{"compound": "low-cristobalite SiO2(101) (single-silanol coverage: 4.9 nm⁻²)", "system": "band of the bend of OH bonded to La (one mode per cell) at the reacting site before the step La-O-H* + HfCl4 → La-O-HfCl3* + HCl (earlier: LaCp3 binds at O-H and loses Cp as CpH, then H2O replaces the grafted group's Cp with OH, releasing CpH (twice)), cell covering 1.6 square nanometres", "method": "rev-vdW-DF2", "remark": "not checked against measurements; other bonds also changed, which the equation doesn't show; less sure, as it couples to atoms that were held", "infrared band strength per cell for out-of-plane polarisation [km/mol]": 0.0}
{"compound": "pristine Si(100) in the p(2×2) asymmetric-dimer structure", "system": "band of the antisymmetric deformation of CH3 bonded to Si (mixed with the umbrella of CH3 bonded to N; 6 modes per cell) at the reacting site after the step SiMe3(NMe2) → SiMe3* + NMe2*, cell covering 1.2 square nanometres", "method": "r2SCAN+rVV10", "remark": "not checked against measurements; the product may have lower forms", "infrared band strength per cell for out-of-plane polarisation [km/mol]": 3.9}
{"compound": "bare Ge(100), with buckled dimers (p(2×2))", "system": "band of the C-H stretch of CH3 bonded to C (one mode per cell) at the reacting site after the step Hf(NEtMe)4 → Hf(NEtMe)3* + NEtMe*, 1.3 nm² cell", "method": "GGA-PBEsol", "remark": "not checked against measurements; another conformer than in r2SCAN+rVV10; the product may have lower forms", "infrared band strength per cell for out-of-plane polarisation [km/mol]": 7.1}
{"compound": "NH2/NH-terminated β-Si3N4(10-10) (4.5 NH2 nm⁻², 4.5 NH nm⁻²)", "system": "band of the scissor of NH2 bonded to Hf and Si (mixed with the scissor of NH2 bonded to Si; one mode per cell) at the reacting site after the step N-H* + Hf(NMe2)4 → N-Hf(NMe2)3* + HNMe2, cell covering 1.3 square nanometres", "method": "r2SCAN+rVV10", "remark": "not checked against measurements; the product may have lower forms", "infrared band strength per cell for out-of-plane polarisation [km/mol]": 1.7}
{"compound": "amorphous InGaZnO4 with a surface OH density of 6.9 nm⁻²", "system": "band of the wag of SiH2 bonded to two O (mixed with the antisymmetric Si-O stretch of O bonded to Ga and Si; one mode per cell) at the reacting site after the step O-H* + O-SiH3* → (O)2SiH2* + H2 (earlier: SiH3(NiPr2) binds at O-H and loses NiPr2 as HNiPr2), cell covering 1.2 square nanometres", "method": "GGA-PBEsol", "remark": "not checked against measurements; one small patch, and a learned potential made the glass; the product may have lower forms", "infrared band strength per cell for out-of-plane polarisation [km/mol]": 0.0}
{"compound": "bare Mo(110)", "system": "band of the in-plane vibration of H bonded to three Mo (mixed with the up-and-down vibration of H bonded to three Mo; the higher in wavenumber of 2 such; one mode per cell) at the reacting site before the step C5H5* + H* → CpH (earlier: CpH dissociates at a bond to H), 1.1 nm² cell", "method": "GGA-PBEsol", "remark": "not checked against measurements", "infrared band strength per cell for out-of-plane polarisation [km/mol]": 0.2}